When CoCuIn₂ (space group No. 123) is calculated with LAK (remark: not the ground state), the DOS within ~0.2 eV of EF is 0.386 states/eV per atom, the average electron speed at the Fermi level is 5.974 10⁵ m/s, the DOS spin polarization near EF is -45.94 % and the largest single-site spin moment (m_max) is 1.259 μ_B.
When ordered Si₀.₅Ge₀.₂₅Sn₀.₂₅ (space group No. 115) is calculated with PBE, the volume is 24.9 A^3/atom.
When CsCl-type PdIn is calculated with PBEsol, the length of lattice vector a is 3.244 Å, the theoretical density is 10.76 g/cc, the average distance from each atom to its closest neighbor is 2.809 Å, the shortest In nearest-neighbour distance is 2.809 Å and the maximum distance from In to its first-shell neighbors is 2.809 Å. As measured, it has a = 3.246 Å (CsCl type).
When NaCuSe (space group No. 129) (-1.2% uniaxial strain along [110]) is calculated with PBEsol (remark: doubtful), the ⟨ε⊥⟩ is 0.473 %.
When a sheet of HfSSe (-1% biaxial strain in its plane) is calculated with LDA, the IP is 5.92 eV.
When ordered Al₀.₇₅In₀.₂₅N (space group No. 221) (at 6 GPa) is calculated with r²SCAN (remark: doubtful), the harmonic mean of the directional hole effective masses is 0.413 mₑ.
When Ga2InAlP4 (space group P3m1) is calculated with MACE-MPA-0 (machine-learned potential), the enthalpy of formation is -0.40 eV atom⁻¹.
We ran r²SCAN on Nb₂CIn MAX phase (space group No. 194) and found that its enthalpy of formation is -0.56 eV atom⁻¹.
We ran TPSS on a sheet of Sb2Se3 and found that its computed VBM–CBM gap is 0.60 eV.
We ran SevenNet-l3i5 (machine-learned potential) on ordered Sr₀.₅Ca₀.₅NbO₃ (space group No. 123) and found that its enthalpy of formation is -2.70 eV atom⁻¹.
When löllingite-type ruthenium diarsenide (+1.5% uniaxial strain along [010]) is calculated with HSE06+D3(BJ)-ATM, the computed VBM–CBM gap is 1.09 eV. As measured, unstrained RuAs2 (Pnnm) has an optical gap of 0.8 eV (300 K, direct, approximate).
When ordered Mg₀.₅Hg₀.₅S (space group No. 115) is calculated with LDA, the computed VBM–CBM gap is 0.97 eV.